{"compound": "SrCdSbH", "space_group": "P3m1", "system": "(01-12) surface", "method": "r2SCAN+rVV10", "surface energy [J/m2]": 0.70}
{"compound": "Hf2Se (dihafnium selenide)", "space_group": "P63/mmc", "system": "(0001) slab", "method": "r2SCAN+rVV10", "surface energy [J/m2]": 1.52}
{"compound": "Ag2CdSiTeS3", "space_group": "Cm", "system": "(111) slab", "method": "r2SCAN+rVV10", "surface energy [J/m2]": 0.46}
{"compound": "Ti2AlGe3", "space_group": "Amm2", "system": "(110) slab", "method": "r2SCAN+rVV10", "surface energy [J/m2]": 1.64}